Computed values

[HSE06 hybrid DFT] zinc tantalate (space group #5): optical absorption threshold at 10 per micron = 5.984 eV, 589 nm reflectivity = 12.79 %, refractive index at a wavelength of 589 nm = 2.114, extinction coefficient at 589 nm = 0.000, refractive index at a wavelength of 193 nm = 3.261, extinction coefficient at 193 nm = 0.613
[DFT (PBEsol)] Sn₂MgO₃ (space group #31): optical absorption threshold at 10 per micron = 1.628 eV, 589 nm reflectivity = 28.02 %, refractive index at a wavelength of 589 nm = 2.977, extinction coefficient at 589 nm = 0.853, refractive index at a wavelength of 193 nm = 1.561, extinction coefficient at 193 nm = 1.130
[mBJ] AlGaSeSTe (space group #9): optical absorption threshold at 10 per micron = 3.237 eV, 589 nm reflectivity = 19.08 %, refractive index at a wavelength of 589 nm = 2.551, extinction coefficient at 589 nm = 0.000, refractive index at a wavelength of 193 nm = 2.161, extinction coefficient at 193 nm = 1.889
[r2SCAN meta-GGA] Sc4Si3GeO14 (space group R-3m): optical absorption threshold at 10 per micron = 5.190 eV, 589 nm reflectivity = 12.20 %, refractive index at a wavelength of 589 nm = 2.074, extinction coefficient at 589 nm = 0.000, refractive index at a wavelength of 193 nm = 2.387, extinction coefficient at 193 nm = 0.974
[HSE06 hybrid DFT] Na₃AgAl₂B₂S₈ (space group #5): optical absorption threshold at 10 per micron = 4.491 eV, 589 nm reflectivity = 15.77 %, refractive index at a wavelength of 589 nm = 2.317, extinction coefficient at 589 nm = 0.000, refractive index at a wavelength of 193 nm = 3.060, extinction coefficient at 193 nm = 1.428
[DFT (PBEsol)] ordered AgBS₀.₅Se₁.₅ (space group #1): optical absorption threshold at 10 per micron = 2.519 eV, 589 nm reflectivity = 32.62 %, refractive index at a wavelength of 589 nm = 3.662, extinction coefficient at 589 nm = 0.061, refractive index at a wavelength of 193 nm = 2.082, extinction coefficient at 193 nm = 1.899
[HLE16] SnGeSe2Te2 (space group P1): optical absorption threshold at 10 per micron = 1.441 eV, 589 nm reflectivity = 30.68 %, refractive index at a wavelength of 589 nm = 2.921, extinction coefficient at 589 nm = 1.216, refractive index at a wavelength of 193 nm = 1.492, extinction coefficient at 193 nm = 1.681
[DD-RSH-CAM] Be₈Se₇O (space group #156): optical absorption threshold at 10 per micron = 5.481 eV, 589 nm reflectivity = 16.66 %, refractive index at a wavelength of 589 nm = 2.380, extinction coefficient at 589 nm = 0.000, refractive index at a wavelength of 193 nm = 3.799, extinction coefficient at 193 nm = 0.776